When a W-for-Al substitution (W_Al) in 2H-aluminum nitride (charge +1, spin 1, about C3v symmetry, nucleus: N with 3 Al at 1.90 to 1.92 Å and 1 W at 1.97 Å, 1.97 Å from the atom with the most spin, mean of 3 alike) is calculated with r²SCAN on HSE06 geometries, the ¹⁴N NQCC is -0.48 MHz and the ∫(ρ↑ − ρ↓) dV over the atom's Voronoi cell is 0.091 electrons.